Q: What does r2SCAN+rVV10 give for InSbSe in C2/m?
A: The calculated band gap is 0.18 eV.

Q: What does r²SCAN give for KGe2N3 in Cmc2_1?
A: The binding energy of a hydrogen-like donor is 40.1 meV, the orbital radius of a hydrogen-like donor is 18.1 Å and the static permittivity that screens a point charge is 9.9.

Task: estimate the r2SCAN+U, scaled to measurement result for CaInI3 in Cmcm (ion: Mn2+).
Answer: energy of Mn²⁺'s emission from r2SCAN+U 1.98 eV

Task: estimate the HSE06 result for LiScGeO4 in Pnma.
Answer: volume 11.3 Å³ per atom

Task: estimate the B3LYP result for Cu8Zn16InAl7S32 in I-42m.
Answer: calculated band gap 2.96 eV

Task: estimate the r²SCAN result for Al in dilute solid solution in titanium tantalum carbide Ti2TaC2 in C2/c.
Answer: heat of solution of Al 1.39 eV, heat of solution of Al at saturation 2.17 eV and change of volume by one atom of Al -2.6 Å³

Q: What does r²SCAN give for the Pr-Th-Rh compound PrThRh2 in Amm2?
A: The shear modulus is 22 GPa and the Young's modulus is 62 GPa.

Q: What does r²SCAN give for NaAlP2S6 in Fdd2?
A: The density is 2.14 g/cm³, the energy above competing phases is -34 meV/atom and the cohesive energy is 3.69 eV/atom.

Q: What does r²SCAN give for the Sc-Mn-Rh compound ScMnRh2 in P4/mmm?
A: The energy of formation is -0.80 eV per atom.

Q: What does r2SCAN+D4 give for the Cd-Bi compound CdBi in C2/m?
A: The net moment is 0.00 μB per atom.

Q: What does r²SCAN give for Cd2TeSe in P-4m2?
A: The energy of formation is -0.65 eV per atom.

Q: What does r²SCAN give for the (1 0 1) surface of Tb-Ir-Pb compound Tb2Ir2Pb in C2/c?
A: The work function is 3.67 eV.

Q: What does r²SCAN give for the gold tin phosphide Au3SnP7 in P2_1/m?
A: The density is 7.19 g/cm³, the energy above competing phases is -8 meV/atom and the cohesive energy is 3.52 eV/atom.

Q: What does r2SCAN+rVV10 give for the copper cadmium gallium telluride CuCd2GaTe4 in I-42m?
A: The density-of-states mass of the electrons is 0.09 mₑ, the density-of-states mass of the holes is 1.65 mₑ, the electrons' least distance to the next band, among the states near their edge is 1.38 eV, the electron mass in the lightest direction is 0.09 mₑ, the electron mass in the heaviest direction is 0.10 mₑ and the distance from the electrons' edge to the other spin's is 0.00 eV.

Task: estimate the r²SCAN result for y-Y2Si2O7(0 1 2) surface.
Answer: surface energy 1.22 J/m²

Task: estimate the r2SCAN+rVV10 result for MgMnF5 in P-1.
Answer: net moment 0.00 μB per atom